Q: What does r²SCAN give for V_Ag⁰ (5-fold site) in La-Ag-In-Al compound La2Ag3InAl4 (P-4m2) (30-atom cell)?
A: The mean radial shift ⟨Δr⟩ of the defect's first neighbours (negative if inward) is -0.554 Å and the maximum host-atom displacement is 2.029 Å.

Q: What does MACE-MPA-0 (machine-learned potential) give for Ge_Sb in LaRhNiSnSb (Cmme) (1 in 6)?
A: The substitution energy E_sub is 0.0 eV.

Q: What does GGA-PBEsol give for a neutral Fe vacancy (6-fold site) in HfW2Fe9 (R-3m) (36-atom cell, from the pure elements)?
A: The formation enthalpy is 1.8 eV.

Task: estimate the r2SCAN+rVV10 result for a neutral Mo-on-La antisite in La2MoO6 (P21/c) (36-atom cell, from the pure elements) (remark: doubtful: it includes the strain energy of another functional's geometry).
Answer: formation enthalpy 6.8 eV

Task: estimate the r²SCAN result for Mo_V in silver vanadium telluride (Ag3VTe4) (Pmn21) (1 in 4).
Answer: substitution energy E_sub 1.1 eV

Task: estimate the DD-r2SCANH result for a neutral Mn-on-Sn antisite in Ba3MnSn2O9 (P-3m1) (30-atom cell).
Answer: calculated widest DOS gap near the Fermi level EF 1.003 eV, calculated highest occupied to lowest unoccupied eigenvalue gap 1.003 eV, total magnetization of the cell 9 μB and maximum site-projected spin moment 3.023 μB

Q: What does r²SCAN give for a (100)-oriented surface of Nb2CN (Imm2) (6.0 Å film)?
A: The average distance from each atom to its closest neighbor is 2.107 Å, the separation of the film's two opposite outermost atomic planes is 4.262 Å and the minimum atomic pair distance r_min is 2.016 Å.

Q: What does GGA-PBEsol give for a (110)-oriented surface of Ce-Ag-Cd compound CeAgCd2 (Fm-3m) (5.0 Å film)?
A: The γ_surf is 0.9 J/m^2.

Task: estimate the optB88-vdW result for Cl_Te (site 2 of 4) in Cd3STe2 (P1) (1 in 8).
Answer: calculated widest DOS gap near the Fermi level EF 0.343 eV and calculated highest occupied to lowest unoccupied eigenvalue gap 0.000 eV

Q: What does PET-OMat-S (machine-learned potential) give for Ag_Pt⁰ in Pt-Ag-Cu compound PtAgCu3 (I4mm) (25-atom cell, from the pure elements)?
A: The formation enthalpy is 0.3 eV.

Q: What does BEEF-vdW give for the (100) surface of InMnF3 (Ama2) (8.1 Å film) (remark: not the ground state)?
A: The magnetic moment per atom is 1.0 μB/atom.

Task: estimate the BEEF-vdW result for H_i⁰ in lanthanum zinc silicide (LaZnSi) (I41md) (30-atom cell).
Answer: density of states within about 0.4 eV of the Fermi energy 0.561 states/eV per atom

Task: estimate the GGA-PBEsol result for a (10-11)-oriented surface of Co-Pt-Ni compound Co2PtNi2 (R-3m) (4.4 Å film).
Answer: γ_surf 2.4 J/m^2

Q: What does HSE give for a (010)-oriented surface of InBNP (Cm) (4.5 Å film)?
A: The IP is 5.2 eV.

Q: What does GGA-PBEsol give for Co_Ti (6-fold site) in epsilon-titanium monoxide (1 in 18)?
A: The density of states within about 0.4 eV of the Fermi energy is 0.245 states/eV per atom, the spin polarization ratio near the Fermi energy is -2.99 %, the total magnetization of the cell is 1.426 μB and the maximum site-projected spin moment is 1.282 μB.

Task: estimate the r²SCAN result for FeCo2Ni4 (R3m).
Answer: a-axis length 2.469 Å and lattice parameter c 42.77 Å